DFT results

compound & symmetry & system & theory & remark & result \\
\hline
Cu1 Si4 Ti4(010) surface & #12 & film thickness 3.6 Å & HSE06 & - & work function 4.0 eV \\
Cd1 Ge1 O3(001) surface & #15 & film thickness 5.3 Å & PBEsol+D3(BJ) & doubtful: it includes the strain energy of another functional's geometry & surface energy 1.0 J/m² \\
Ti3Ta2Al2C3 & R3m & neutral Ti vacancy (site 2 of 3), 40-atom cell, from the pure elements & HSE06 & doubtful: it includes the strain energy of another functional's geometry & formation energy 5.2 eV \\
Ti3Sn & Pm-3m & Zn substituting for Sn, 1 in 8 & HSE06 & - & substitution energy 1.1 eV \\
Ga1 S1 & #166 & Te-for-Ga substitution (Te_Ga), 1 out of 14 & rVV10 & - & net spin moment of the cell 1 μB; largest spin moment on one atom 0.276 μB \\
C1 Cl1 O2 Pb1(110) surface & #12 & film thickness 4.1 Å & BLYP & - & electron affinity 3.4 eV \\
K2 P3 & #69 & neutral P vacancy (V_P) (4-fold site), 30 atoms/cell & LDA & - & net spin moment of the cell 0.998 μB; largest spin moment on one atom 0.279 μB \\
Ir1 La2 Pd1 & #123 & - & r2SCAN+SOC & - & density of states within about 0.2 eV of the Fermi level 0.571 states/eV per atom; mean Fermi velocity 4.945 10⁵ m/s \\
Ag5 Pd4 & #12 & Cu-for-Pd substitution (Cu_Pd) (next to 8 Ag and 4 Pd), 1 out of 16 & HSE03 & - & density of states within about 0.4 eV of the Fermi level 0.244 states/eV per atom \\
Co1 Na3 O2(100) surface & #136 & film thickness 13.9 Å & r2SCAN & - & ionization potential 2.4 eV \\
ZrAuAl2 & Cmcm & (001) surface, 13.4 Å film & r2SCAN+SOC & - & work function 4.3 eV \\
γ-GaSe & - & Ta-for-Ga substitution (Ta_Ga) (site 2 of 2), 1 out of 14 & vdW-DF-C09 & doubtful: it includes the strain energy of another functional's geometry & substitution energy 2.9 eV \\